optB88-vdW//rev-vdW-DF2 gives surface decomposition of PH2* to PH* + H* on the Si termination of Mo3Si(110) (remark: not checked against measurements) a reaction energy relative to isolated adsorbed species, without coadsorbate interactions of -0.28 eV.

RPBE//rev-vdW-DF2 gives Al(CH3)3(a) → Al(CH3)2(a) + CH3(a) on the molybdenum (321) surface (remark: this method puts whole depositions too far uphill) a reaction energy relative to isolated adsorbed species, without coadsorbate interactions of -0.83 eV.